Calculated properties

compound  space group  functional  result
monoclinic TaW<sub>3</sub>  Cm  r2SCAN  C<sub>46</sub> 0.3 GPa
orthorhombic YSnBi  Cmcm  r2SCAN+rVV10  electronic density of states N(E<sub>F</sub>) with SO coupling 0.34 per eV per atom
VOF3  Cmc21  r2SCAN+rVV10  hole DOS mass m<sub>dh</sub> 26 mₑ; N<sub>v</sub> at 300 K 3.4e+21 cm^-3; splitting of the top two valence bands 0.00 eV
cubic La<sub>12</sub>Rh<sub>6</sub>Sn  Im-3  r2SCAN  real part of the dielectric function at 633 nm -2.9; imaginary relative permittivity (2nk) at 633 nm 17
CaB2S4  P21/c  r2SCAN  closest B–S contact distance 1.88 Å; closest Ca–S contact distance 2.85 Å
trigonal NaPtIrO<sub>6</sub>  P-31c  r2SCAN  largest local spin moment inside an integration sphere 0.70 μ_B
Sc4Ni3  C2/m  r2SCAN  mean Bader atomic volume of scandium 13.3 Å3; mean Bader atomic volume of nickel 25.0 Å3
orthorhombic YAu<sub>5</sub>Al<sub>2</sub>  Immm  r2SCAN  hyperbolic window width 0.00 eV; mean imaginary part of the interband dielectric function from 800 to 2500 nm 50